Calculated properties

| Crystal | Space group | Theory | Optical anisotropy Δn | Optical refractive index | expt. |
|---|---|---|---|---|---|
| Bi3NbO7 | P21, no. 4 | HSE06, of the electrons alone, at long wavelengths | 0.025 | 2.333 | - |
| zinc monosulfide (ZnS) | Pa-3, no. 205 | HSE06, of the electrons alone, at long wavelengths | 0.000 | 2.479 | ZnS (phase not stated): refractive index = 2.3 (visible spectrum); ZnS (wurtzite, P63mc): size of the birefringence = 0.02 |